BiSb3Te3S3 [Cm]; r2SCAN+SOC (remark: The undoped crystal's own electrons and holes change the coefficient by 10 μV/K or more up to 10¹⁸ per cm³ at 300 K, up to 10¹⁹ at 600 K and up to 10¹⁹ at 900 K, and the second set's often at heavier doping and lower temperature too. Those values, of which some even have their sign reversed, hang on the gap, and on giving electrons and holes the same relaxation time. r2SCAN usually makes a gap too narrow. HSE06 gives these bands a gap of 0.27 eV); undoped electrical conductivity over relaxation time at 300 K 0.043 ×10¹⁸ per Ω m s; undoped electrical conductivity over relaxation time at 600 K 0.40 ×10¹⁸ per Ω m s; undoped electrical conductivity over relaxation time at 900 K 1.2 ×10¹⁸ per Ω m s
K2Mg5Sn3 [I4/mmm]; HSE06+SOC; intrinsic σ/τ along the a axis at 300 K 27 ×10¹⁸ per Ω m s; intrinsic σ/τ along the a axis at 600 K 40 ×10¹⁸ per Ω m s; intrinsic σ/τ along the a axis at 900 K 54 ×10¹⁸ per Ω m s; σcc/τ at zero doping and T = 300 K 1.7 ×10¹⁸ per Ω m s; σcc/τ at zero doping and T = 600 K 2.1 ×10¹⁸ per Ω m s; σcc/τ at zero doping and T = 900 K 2.3 ×10¹⁸ per Ω m s